First-principles data

Q: What does HSE give for ordered Mg0.5Hg0.5Te (F-43m)?
A: The theoretical band gap is 1.07 eV.

Q: What does r²SCAN give for Zr7NbNi4Pd4Sn8 (Imm2)?
A: The theoretical band gap is 0.00 eV.

Task: estimate the r²SCAN+rVV10 result for the (100) surface of LiPd2ScTe2 (I-42d).
Answer: surface energy 0.92 J/m2

Task: estimate the HSE result for TlYW2O8 (I-4).
Answer: theoretical least direct gap 3.05 eV and theoretical band gap with spin-orbit coupling 2.86 eV

Task: estimate the DFT-LDA result for Zr2O3 (P-4m2) (compare: mixture).
Answer: volume in LDA 10.80 Å³ per atom and formation energy in LDA -3.537 eV per atom

Q: What does HSE give for KZn2Ta2F15 (R-3c)?
A: The theoretical least direct gap is 6.36 eV and the theoretical band gap with spin-orbit coupling is 6.19 eV.

Q: What does r²SCAN+rVV10 give for Al2BiSb (I-42d)?
A: The formation energy is -0.10 eV/atom.

Q: What does r²SCAN give for Zr2Sn (P-62m)?
A: The density is 7.22 g/cm³, the energy above competing phases is 31 meV/atom, the cohesive energy is 5.41 eV/atom and the states at Fermi level is 0.51 per eV per atom.